CrFeSi in Cmmm / r²SCAN / mean Bader charge (Cr): 0.39 e / mean Bader charge (Fe): -0.41 e / mean Bader charge (Si): 0.02 e
Er2Mo3Si4 in P21/c / r²SCAN / mean Bader charge (Er): 1.47 e / mean Bader charge (Mo): 0.19 e / mean Bader charge (Si): -0.88 e
KNaCaMg5Si8O22F2 in C2 / r²SCAN / mean Bader charge (K): 0.89 e / mean Bader charge (Na): 0.90 e / mean Bader charge (Ca): 1.64 e / mean Bader charge (Mg): 1.77 e / mean Bader charge (Si): 3.33 e / mean Bader charge (O): -1.69 e
InF in P4/nmm / r²SCAN+rVV10 / mean Bader charge (In): 0.83 e / mean Bader charge (F): -0.83 e
Sr2Si2O5(OH)2·H2O in Fdd2 / r²SCAN / mean Bader charge (Sr): 1.68 e / mean Bader charge (H): 0.64 e / mean Bader charge (Si): 3.31 e / mean Bader charge (O): -1.57 e
Y4MgPdZn2 in R-3m / r²SCAN / mean Bader charge (Y): 1.42 e / mean Bader charge (Mg): 0.53 e / mean Bader charge (Pd): -2.15 e / mean Bader charge (Zn): -2.04 e
Zr5Fe4Pd in P4/mmm / r²SCAN / mean Bader charge (Zr): 1.27 e / mean Bader charge (Fe): -1.23 e / mean Bader charge (Pd): -1.41 e
C12H12N2S2 in P21 / r²SCAN+rVV10 / mean Bader charge (C): 0.10 e / mean Bader charge (H): 0.07 e / mean Bader charge (N): -1.26 e / mean Bader charge (S): 0.28 e
Rb6OI2Cl2 in C2/m / r²SCAN+rVV10 / mean Bader charge (Rb): 0.81 e / mean Bader charge (O): -1.51 e / mean Bader charge (I): -0.82 e / mean Bader charge (Cl): -0.86 e
CaLaPdGa in F-43m / r²SCAN / mean Bader charge (Ca): 1.33 e / mean Bader charge (La): 1.31 e / mean Bader charge (Pd): -1.46 e / mean Bader charge (Ga): -1.19 e
Cu3InTiSe4 in P21/m / r²SCAN / mean Bader charge (Cu): 0.35 e / mean Bader charge (In): 0.71 e / mean Bader charge (Ti): 1.60 e / mean Bader charge (Se): -0.84 e
PdCrO4 in I41md / r²SCAN / mean Bader charge (Pd): 1.61 e / mean Bader charge (Cr): 2.09 e / mean Bader charge (O): -0.92 e